Simulation summary

r2SCAN+rVV10 predicts that the band of the antisymmetric O-C stretch of CH bonded to two O (one mode per cell) at the reacting site after the step O-HfCl3* + HCOOH → O-HfCl2(O2CH)* + HCl (earlier: HfCl4 binds at O-H and loses Cl as HCl) on α-cristobalite SiO$_{2}$(101) with a single-silanol density of 4.9 nm⁻² (computational cell 1.6 nm² in area) (remark: the product may have lower forms) has a mean length of the stretching bonds of 1.255 Å and a Cartesian force constant between the bond's two atoms (along the bond) of 50.2 eV/Å².